{"formula": "3C-SiC", "sg": "F-43m", "case": "Fe on C's site, charge +2, 2 unpaired electrons, Fe relaxed off the site, like an interstitial beside a vacancy", "xc": "DFT-r2SCAN", "distance from Fe to Si (the 3 nearest Si among the neighbors of Fe and of its starting site) [Å]": 2.15, "stretching force constant between Fe and Si (the 3 nearest Si among the neighbors of Fe and of its starting site) [eV/Å²]": 12.7, "distance from Fe to C (the 3 nearest C among the neighbors of Fe and of its starting site) [Å]": 2.30, "stretching force constant between Fe and C (the 3 nearest C among the neighbors of Fe and of its starting site) [eV/Å²]": 1.9, "distance from Fe to Si (the 4th nearest Si among the neighbors of Fe and of its starting site) [Å]": 2.80, "stretching force constant between Fe and Si (the 4th nearest Si among the neighbors of Fe and of its starting site) [eV/Å²]": -1.0}